DFT results

[LDA] AgCl (R3m), Se substituting for Cl (site 2 of 4), 1 in 16 (remark: doubtful: the moment doesn't fit the electron count, so bands are partly filled on this k-mesh): total spin magnetic moment of the cell = 0.776 μB, maximum site-projected spin moment = 0.334 μB
[AM05] MgO (Fm-3m), Nb substituting for Mg, 12.5% Nb: total spin magnetic moment of the cell = 2.999 μB, maximum site-projected spin moment = 2.200 μB
[optPBE-vdW] Li8N2Te (I41md, #109), As atom occupying a Te lattice site, 1 out of 4 (remark: doubtful: the moment doesn't fit the electron count, so bands are partly filled on this k-mesh): total spin magnetic moment of the cell = 0.665 μB, maximum site-projected spin moment = 0.055 μB
[GGA-PBEsol] CsRbTe (cesium rubidium telluride) (P4/nmm, #129), Sb atom occupying a Te lattice site, 1 out of 8: total spin magnetic moment of the cell = 1 μB, maximum site-projected spin moment = 0.630 μB
[LDA] B4 magnesium selenide, Si atom occupying a Se lattice site, 1 out of 36: total spin magnetic moment of the cell = 2.004 μB, maximum site-projected spin moment = 0.404 μB
[SCAN+rVV10] LuAl3C3 (P63/mmc), neutral Al vacancy (3-fold site), 56-atom cell (remark: doubtful: the moment doesn't fit the electron count, so bands are partly filled on this k-mesh): total spin magnetic moment of the cell = 1.97 μB, maximum site-projected spin moment = 0.312 μB
[N12] Ir2CoNi intermetallic (I4/mmm, #139), Zn atom occupying a Co lattice site, x_Zn = 11.1% (remark: doubtful): total spin magnetic moment of the cell = 0.140 μB
[r2SCAN+rVV10] ordered Ge0.6875Si0.3125 (Cm, #8), neutral vacant Si site (site 3 of 5), supercell of 48 atoms (remark: doubtful): total spin magnetic moment of the cell = 0.214 μB, maximum site-projected spin moment = 0.021 μB
[r²SCAN] BeY3CrS7 (P63), Br substituting for S (site 2 of 3), 1 in 14 (remark: not the ground state): total spin magnetic moment of the cell = 7 μB, maximum site-projected spin moment = 3.330 μB
[r2SCAN+D3(BJ)-ATM] magnesium tantalate (MgTa2O6) (P42/mnm, #136), Cd atom occupying a Ta lattice site, 1 out of 8 (remark: doubtful: the moment doesn't fit the electron count, so bands are partly filled on this k-mesh): total spin magnetic moment of the cell = 2.78 μB, maximum site-projected spin moment = 0.338 μB
[PBEsol+SOC] MgBi2O6 (P42/mnm), Au substituting for Mg, 1 in 4 (remark: doubtful): total spin magnetic moment of the cell = 0.938 μB
[GGA-PBEsol] Sr2H2BrI (P4mm, #99), Te atom occupying an I lattice site, 1 out of 8: total spin magnetic moment of the cell = 1 μB, maximum site-projected spin moment = 0.460 μB